First-principles data

| Formula | Space group | Case | Theory | Remark | Surface formation energy [J/m2] | measured |
|---|---|---|---|---|---|---|
| (11-20)-oriented KLuO2 surface | #166 | 5.0-Å-thick slab | r2SCAN+D3(BJ)-ATM | - | 1.6 | - |
| (11-20)-oriented BaZnGa surface | #194 | 8.7-Å-thick slab | PET-OMat-S (machine-learned potential) | - | 0.6 | - |
| (100)-oriented LuCuAs2 surface | #129 | 5.7-Å-thick slab | vdW-DF | doubtful: it includes the strain energy of another functional's geometry | 1.1 | - |
| Li2BaSrSb2 | P-3m1 | (11-20) surface, 9.7 Å film | HSE06 | - | 0.6 | - |
| KLiBr2 | Cmcm | (010) surface, 21.7 Å film | r2SCAN | - | 0.3 | - |
| Au5Ag4Zn | P4/mmm | (110) surface, 8.1 Å film | SevenNet-0 (machine-learned potential) | - | 0.8 | - |
| (001)-oriented Ni8Al surface | #139 | 3.5-Å-thick slab | optPBE-vdW | doubtful: it includes the strain energy of another functional's geometry | 2.2 | - |
| (10-10)-oriented Sc2Ni3Si surface | #194 | 12.8-Å-thick slab | HSE12 | doubtful: it includes the strain energy of another functional's geometry | 1.9 | - |
| (001)-oriented CrPdAs surface | #62 | 15.1-Å-thick slab | MACE-MPA-0 (machine-learned potential) | - | 1.0 | - |
| (100)-oriented La2RhAl4Ge2 surface | #139 | 6.4-Å-thick slab | HSE06 | doubtful: it includes the strain energy of another functional's geometry | 1.3 | - |
| (100)-oriented NiAl2 surface | #12 | 12.8-Å-thick slab | EAM (force field) | - | 1.3 | - |
| (10-10)-oriented PtAu surface | #194 | 9.7-Å-thick slab | r2SCAN | - | 1.1 | - |
| (010)-oriented Hg5SeTe4 surface | #8 | 6.8-Å-thick slab | r2SCAN | - | 0.2 | - |
| LaHfGe3 | P63/mmc | (11-20) surface, 6.4 Å film | r2SCAN | - | 1.4 | - |
| (100)-oriented Fr2PoCl4Br2 surface | #139 | 7.7-Å-thick slab | HSE06 | - | 0.1 | - |
| LaIrPtSi2 | P4/nmm | (100) surface, 8.4 Å film | vdW-DF-cx | doubtful: it includes the strain energy of another functional's geometry | 1.9 | - |
| (10-10)-oriented ScCu3Ga2 surface | #194 | 7.2-Å-thick slab | LDA | doubtful: it includes the strain energy of another functional's geometry | 1.7 | - |
| (010)-oriented Pd5Al6 surface | #12 | 12.6-Å-thick slab | PET-MAD-S 1.6 (machine-learned potential) | - | 1.3 | - |
| (001)-oriented Ba2Pb surface | #62 | 10.6-Å-thick slab | PET-OMat-S (machine-learned potential) | - | 0.4 | - |
| (100)-oriented BaSrMg2Bi4 surface | #107 | 11.6-Å-thick slab | MACE-MPA-0 (machine-learned potential) | - | 0.5 | - |
| (100)-oriented PdNiAu6 surface | #139 | 10.1-Å-thick slab | PBEsol | - | 1.4 | - |
| SrMgPd | Pnma | (100) surface, 11.3 Å film | PBEsol | - | 0.9 | - |
| (110)-oriented Nb2Ru3In surface | #123 | 6.7-Å-thick slab | PET-OMAD-S (machine-learned potential) | - | 1.9 | - |
| CdO | P63/mmc | (0001) surface, 11.8 Å film | PET-OMat-S (machine-learned potential) | - | 0.5 | CdO (Fm-3m): mean surface energy = 0.5 J/m² (rough surface enthalpy from heat of dissolution of powder, heat of solution calorimetry) |